* Al4Sb3As in P-43m, interstitial platinum atom (Pt_i), ordered alloy: r2SCAN+rVV10 Bader charge of the Pt atom in charge state +1 -1.50 e, Bader charge of the Pt atom in charge state 0 -1.50 e
* Al7BN8 in Cm, platinum incorporated on the boron sublattice (Pt_B), ordered alloy: DFT-r2SCAN (remark: this charge state isn't settled) Bader charge of the Pt atom in charge state 0 0.64 e, Bader charge of the Pt atom in charge state -1 0.33 e
* zinc-blende AlSb, interstitial platinum atom (Pt_i): r2SCAN+rVV10 Bader charge of the Pt atom in charge state 0 -1.51 e, Bader charge of the Pt atom in charge state -2 -2.27 e